Computed values

K2CeBr4Cl2 [#12] by r2SCAN+rVV10 shifted to the HSE06 gap -> computed absorption threshold measured from the band-gap energy 0.26 eV, optical absorption edge at 10 μm⁻¹ (direct transitions only) 3.20 eV, optical absorption coefficient for vertical transitions at a wavelength of 589 nm 0.00 per μm, ideal solar conversion efficiency of a 0.5 micron thick PV cell without phonon-assisted absorption 5.4 %
USe2Cl2 [#12] by r2SCAN+rVV10 -> computed bandgap 0.99 eV